Ag2 Sc1 Y1 in No. 123 / PBEsol / formation energy -0.32 eV/atom
Hg3 S1 Se2 in No. 9 / optB86b-vdW (remark: doubtful: it includes the strain energy of another functional's geometry) / formation energy -0.14 eV/atom
Hf4N3 in I4/mmm / r2SCAN / formation energy -1.62 eV/atom
Al2 Cu1 Ga1 Ir2 Ti3 in No. 38 / PBEsol / formation energy -0.70 eV/atom
Re3 Si4 in No. 139 / PET-OMat-S (machine-learned potential) / formation energy -0.28 eV/atom
Ge1 Lu2 Mg1 O6 in No. 148 / PBEsol / formation energy -2.85 eV/atom
Al3 Co4 Ge1 in No. 47 / r2SCAN / formation energy -0.41 eV/atom
Ag2 Au1 Sn1 in No. 123 / HSE06 / formation energy -0.04 eV/atom
Ba2 F6 Pb1 in No. 71 / MS-B86bl / formation energy -3.24 eV/atom
Cs1 Li2 Rb1 Se4 Ti1 in No. 3 / r2SCAN / formation energy -1.50 eV/atom
H1 S1 Y1 in No. 187 / HSE06 (remark: doubtful: it includes the strain energy of another functional's geometry) / formation energy -1.73 eV/atom
C3 W4 in No. 139 / RPA@r2SCAN / formation energy 0.10 eV/atom
Ga2BAlN3P in Pm / r2SCAN / formation energy -0.73 eV/atom
Ru3 Ti5 in No. 123 / MACE-MPA-0 (machine-learned potential) / formation energy -0.60 eV/atom
Sr2AgAl in Amm2 / r2SCAN+D3(BJ) / formation energy -0.19 eV/atom
TiSn2S3Se3 in P3m1 / rVV10 / formation energy -0.65 eV/atom
ordered HgS0.8Se0.2 in No. 139 / r2SCAN / formation energy -0.05 eV/atom
Ge2 Ni1 Sn1 Sr1 in No. 107 / AM05 / formation energy -0.46 eV/atom
Al2 Si4 W3 in No. 5 / revTPSS (remark: doubtful: it includes the strain energy of another functional's geometry) / formation energy -0.39 eV/atom
Ba1 Pt1 Sn2 in No. 166 / r2SCAN / formation energy -0.80 eV/atom
Ag1 Al2 Li1 S4 in No. 121 / LDA (remark: doubtful: it includes the strain energy of another functional's geometry) / formation energy -1.09 eV/atom
B2 Ni2 Zr1 in No. 139 / HSE06 (remark: doubtful: it includes the strain energy of another functional's geometry) / formation energy -0.62 eV/atom
Ba1 In2 Mg2 Na1 in No. 164 / PBEsol / formation energy -0.20 eV/atom
Cd1 Mg1 Se2 Te2 Zn2 in No. 5 / r2SCAN / formation energy -0.81 eV/atom
Ag2 La2 S5 Se1 Sr2 in No. 8 / r2SCAN+D4 (remark: doubtful: it includes the strain energy of another functional's geometry) / formation energy -1.91 eV/atom
Te1 Ti3 in No. 221 / MS0 / formation energy -0.38 eV/atom
Al1 Ba1 Sc1 in No. 129 / SevenNet-l3i5 (machine-learned potential) (remark: doubtful: it relaxed to a cell whose proportions differ from the given one's by over 8%) / formation energy -0.19 eV/atom
C1 Hf2 N2 Ti6 Zr1 in No. 8 / r2SCAN / formation energy -0.93 eV/atom
RbSrCaO6I in R3 / SevenNet-l3i5 (machine-learned potential) / formation energy -1.73 eV/atom
Cs2 H2 S1 in No. 139 / r2SCAN / formation energy -0.75 eV/atom
Al3 Co1 Mg2 in No. 194 / PET-OMat-S (machine-learned potential) / formation energy -0.20 eV/atom
BaSrAg2P2 in P-3m1 / PET-MAD-S 1.6 (machine-learned potential) / formation energy -0.90 eV/atom